Simulation summary

DD-PBE0 on HSE06 geometries run on beta-silicon nitride (P6_3/m), carbon–germanium complex (C(Si)–Ge(Si)), charge +1, spin 1/2, about C1 symmetry, nucleus: Si with 4 N at 1.72 to 1.74 Å, 3.34 Å from the atom with the most spin (remark: the isotropic part lacks core polarization) finished: isotropic ²⁹Si hyperfine coupling a = 3.40 MHz, axial ²⁹Si hyperfine coupling b (A∥ = a + 2b) = -0.61 MHz
HSE06 run on ordered Mg0.5Zn0.5O (Pmc2_1), platinum dopant on a magnesium site, an ordered alloy finished: distance from the Pt atom to its nearest neighbour, O (charge -1) = 2.02 Å, displacement of the Pt atom from the lattice site (charge -1) = 0.73 Å, distance from the Pt atom to its nearest neighbour, O (charge -2) = 2.03 Å, displacement of the Pt atom from the lattice site (charge -2) = 0.94 Å
r²SCAN+rVV10 run on polar orthorhombic (Pca21) HfO2 with Y on 6.25% of the cation sites and compensating vacancies on 1.56% of the O sites, (111) film at -2% biaxial strain, one quasi-random Hf30Y2O63 cell, lowest unconstrained path found for polarization reversal in 32 formula units (remark: not checked against measurements) finished: switching barrier = 36.3 meV per formula unit
optB88-vdW//rev-vdW-DF2 run on reaction CH3NH* → CH3* + NH* on Mo/Si-terminated tetragonal MoSi2(110) (remark: not checked against measurements) finished: reaction energy (each species adsorbed separately) = -0.53 eV
rev-vdW-DF2//r²SCAN+rVV10 run on Cl-adsorbed diamond(100) (θ = 4.0 Cl/nm², clean starting surface: 2×1, symmetric dimers), removal of one surface atom as CCl4(g), 1.01 nm² cell (remark: not checked against measurements; an upper bound; its electronic state is in doubt; r2SCAN+rVV10's magnetism here may be an artefact) finished: removal energy (at the easiest site found, with any ligands taken from the surface) = 10.29 eV
binary-encounter-Bethe (BEB) theory on G0W0 levels//ωB97X-D3(BJ) run on gaseous C2H5Cl, name: chloroethane (remark: not checked against measurements) finished: total electron-impact ionization cross section at 12 eV = 0.176 Å², total electron-impact ionization cross section at 15 eV = 1.08 Å², total electron-impact ionization cross section at 20 eV = 3.24 Å², total electron-impact ionization cross section at 30 eV = 6.39 Å², total electron-impact ionization cross section at 50 eV = 8.92 Å², total electron-impact ionization cross section at 70 eV = 9.39 Å²
r²SCAN+rVV10 run on a single W adatom on Ru(0001) with a quarter monolayer of N (remark: not checked against measurements; the slab's magnetism may be an artefact; the added element's arrangement is assumed) finished: hopping diffusion barrier in the easiest direction = 0.810 eV
PBE0-D3(BJ)//ωB97X-D3(BJ) run on gas-phase oxidative addition NbCp(CO)3 + H2O → NbHCp(OH)(CO)3 (remark: the same calculation in ωB97M-V missed its lab check on activation energies) finished: activation enthalpy at 298 K (from separated reactants, singlet path) = 26.3 kJ/mol